DFT results

When Mg12Ag2Ga5 in C2/m is calculated with r2SCAN, the field gradient Vzz (Ag) is -1.70 ×10²¹ V/m² and the field gradient's asymmetry (Ag) is 0.06.